non-crystalline In–Ga–Zn oxide with [In]:[Ga]:[Zn] = 5:1:6, In atom (neighbours O at 2.12, 2.18, 2.24, 2.26 and 2.30 Å; H at 1.85 Å; nearest metal In at 3.09 Å; 1.85 Å from the defect) at an O vacancy holding one H (charge +1; as H on metal; the missing O was bonded to 3 In; nearest metals In at 2.1 Å, In at 2.3 Å, In at 2.6 Å, In at 2.9 Å and In at 3.3 Å) by r2SCAN (remark: such values missed their lab check, which had only other elements; a learned potential made the glass) → ¹¹⁵In nuclear quadrupole coupling constant (C_Q) 199 MHz, quadrupole asymmetry parameter η 0.22
InGaZnO$_4$ in a low-density amorphous state at 4.75 g/cm³, In atom (bonded to 5 O; 3.95 Å from the defect) at interstitial H (charge -1; as H on metal; nearest metals Ga at 1.6 Å, In at 2.2 Å, Zn at 3.5 Å, Zn at 3.8 Å and In at 4.0 Å) by HSE06 on r²SCAN geometries (remark: such values missed their lab check, which had only other elements; a learned potential made the glass; usually not the lowest form at this charge) → ¹¹⁵In nuclear quadrupole coupling constant (C_Q) 423 MHz
amorphous indium zinc oxide with an atomic In:Zn ratio of 2:1, In atom (bonded to 5 O at 2.10 to 2.25 Å), pristine structure from quench run 1 by HSE06 on r²SCAN geometries (remark: such values missed their lab check, which had only other elements; a learned potential made the glass; the sign means little, as η is near 1) → ¹¹⁵In nuclear quadrupole coupling constant (C_Q) -193 MHz
non-crystalline In–Ga–Zn oxide with [In]:[Ga]:[Zn] = 10:1:1, In atom (bonded to 6 O; to 5 O without the defect; 3.73 Å from the defect) at an O vacancy (charge 0; the missing O was bonded to 3 In; nearest metals In at 1.7 Å, In at 2.1 Å, In at 2.1 Å, In at 3.1 Å and In at 3.6 Å) by HSE06 on r²SCAN geometries (remark: such values missed their lab check, which had only other elements; a learned potential made the glass) → ¹¹⁵In nuclear quadrupole coupling constant (C_Q) 267 MHz
non-crystalline In–Ga–Zn oxide with [In]:[Ga]:[Zn] = 2:2:1, In atom (bonded to 5 O at 2.05 to 2.25 Å), pristine structure from quench run 1 by HSE06 on r²SCAN geometries (remark: such values missed their lab check, which had only other elements; a learned potential made the glass) → ¹¹⁵In nuclear quadrupole coupling constant (C_Q) -235 MHz
non-crystalline In–Ga–Zn oxide with [In]:[Ga]:[Zn] = 3:2:1, In atom (bonded to 5 O; 3.45 Å from the defect) at an O vacancy holding one H (charge -1; as H on metal; the missing O was bonded to 2 In and 2 Ga; nearest metals Ga at 2.0 Å, In at 2.1 Å, In at 2.2 Å, Ga at 2.2 Å and In at 3.5 Å) by LAK on r²SCAN geometries (remark: such values missed their lab check, which had only other elements; a learned potential made the glass; metals trap two of the electrons, and in HSE06 such forms are almost never as stable as charge +1) → ¹¹⁵In nuclear quadrupole coupling constant (C_Q) -91 MHz
amorphous indium gallium oxide with an atomic In:Ga ratio of 1:1, In atom (bonded to 6 O; 3.52 Å from the defect) at an O vacancy holding two H (charge +2; as one H on metal and a hydroxyl; the missing O was bonded to 1 In and 2 Ga; nearest metals Ga at 1.6 Å, In at 2.1 Å, Ga at 2.7 Å, Ga at 3.0 Å and In at 3.2 Å) by LAK on r²SCAN geometries (remark: such values missed their lab check, which had only other elements; a learned potential made the glass) → ¹¹⁵In nuclear quadrupole coupling constant (C_Q) -252 MHz
amorphous In-Ga-Zn oxide (In:Ga:Zn = 3:1:1), In atom (bonded to 5 O; 3.61 Å from the defect) at an O vacancy holding one H (charge +1; as H on metal; the missing O was bonded to 1 In and 3 Zn; nearest metals Zn at 2.0 Å, Zn at 2.1 Å, Zn at 2.4 Å, In at 2.5 Å and In at 3.0 Å) by HSE06 on r²SCAN geometries (remark: such values missed their lab check, which had only other elements; a learned potential made the glass) → ¹¹⁵In nuclear quadrupole coupling constant (C_Q) 253 MHz